Relaxed structures from a DFT study of the reaction Ni(CH2CHCH2)(Cp)* → Ni(Cp)* + CH2CHCH2* on Si-terminated NiSi2(111) precovered with 7.8 Cl per nm²

They can include metastable forms and reference structures, such as a clean host or a free molecule. Learned potentials proposed many of the starting structures, and made any amorphous part.

A slab (Cl9Ni36Si72), relaxed in rev-vdW-DF2 with the first 54 atoms held:
117
Lattice="11.5344 0 0 -5.7672 9.9891 0 0 0 32.5" pbc="T T F"
Si 0 2.22 6
Si 3.845 2.22 6
Si 7.69 2.22 6
Si -1.922 5.55 6
Si 1.922 5.55 6
Si 5.767 5.55 6
Si -3.845 8.879 6
Si 0 8.879 6
Si 3.845 8.879 6
Ni 1.922 1.11 6.785
Ni 5.767 1.11 6.785
Ni 9.612 1.11 6.785
Ni 0 4.44 6.785
Ni 3.845 4.44 6.785
Ni 7.69 4.44 6.785
Ni -1.922 7.769 6.785
Ni 1.922 7.769 6.785
Ni 5.767 7.769 6.785
Si 0 0 7.57
Si 3.845 0 7.57
Si 7.69 0 7.57
Si -1.922 3.33 7.57
Si 1.922 3.33 7.57
Si 5.767 3.33 7.57
Si -3.845 6.659 7.57
Si 0 6.659 7.57
Si 3.845 6.659 7.57
Si 1.922 1.11 9.139
Si 5.767 1.11 9.139
Si 9.612 1.11 9.139
Si 0 4.44 9.139
Si 3.845 4.44 9.139
Si 7.69 4.44 9.139
Si -1.922 7.769 9.139
Si 1.922 7.769 9.139
Si 5.767 7.769 9.139
Ni 0 0 9.924
Ni 3.845 0 9.924
Ni 7.69 0 9.924
Ni -1.922 3.33 9.924
Ni 1.922 3.33 9.924
Ni 5.767 3.33 9.924
Ni -3.845 6.659 9.924
Ni 0 6.659 9.924
Ni 3.845 6.659 9.924
Si 0 2.22 10.709
Si 3.845 2.22 10.709
Si 7.69 2.22 10.709
Si -1.922 5.55 10.709
Si 1.922 5.55 10.709
Si 5.767 5.55 10.709
Si -3.845 8.879 10.709
Si 0 8.879 10.709
Si 3.845 8.879 10.709
Si -1.891 3.314 12.294
Si 1.966 3.309 12.297
Si 5.799 3.309 12.275
Si -3.821 6.644 12.291
Si 0.036 6.641 12.313
Si 3.887 6.633 12.299
Si -5.734 9.97 12.295
Si -1.899 9.978 12.281
Si 1.948 9.967 12.287
Ni 0.045 2.196 13.037
Ni 3.895 2.202 13.049
Ni 7.722 2.195 12.995
Ni -1.907 5.536 13.044
Ni 5.805 5.514 13.041
Ni -3.815 8.864 13.035
Ni 0.015 8.878 13.043
Ni 3.885 8.852 13.034
Ni 1.987 5.517 13.066
Si 9.643 1.093 13.822
Si 0.025 4.422 13.787
Si 5.809 7.729 13.833
Si 1.945 7.762 13.792
Si 1.979 1.096 13.853
Si 5.808 1.107 13.907
Si 3.905 4.402 13.929
Si 7.714 4.404 13.89
Si -1.904 7.757 13.853
Si 7.76 2.173 15.368
Si 0.031 2.193 15.489
Si 3.933 2.215 15.48
Si -1.93 5.527 15.519
Si 1.932 5.55 15.533
Si 5.812 5.485 15.495
Si -3.817 8.869 15.478
Si 0.014 8.909 15.489
Si 3.882 8.869 15.492
Ni 0.001 4.431 16.017
Ni 1.926 7.781 16.022
Ni 1.981 1.096 16.105
Ni 9.651 1.089 16.084
Ni 5.81 7.736 16.071
Ni -1.904 7.766 16.115
Ni 5.869 1.137 16.222
Ni 7.719 4.341 16.177
Ni 3.812 4.462 16.205
Si 1.845 3.297 16.933
Si 0.018 6.654 16.922
Si 3.841 6.751 16.934
Si -1.859 3.294 16.991
Si 7.709 6.608 16.998
Si -5.729 9.966 16.973
Si -1.879 9.988 16.965
Si 1.992 9.951 17.002
Si 6.444 2.966 17.595
Cl 4.671 3.972 18.266
Cl 1.736 3.261 19.006
Cl -1.516 3.448 19.023
Cl 0.063 6.615 18.992
Cl 3.814 6.865 19.005
Cl 2.032 9.598 19.04
Cl -5.681 9.949 19.046
Cl 7.687 6.601 19.075
Cl 7.019 2.63 19.566
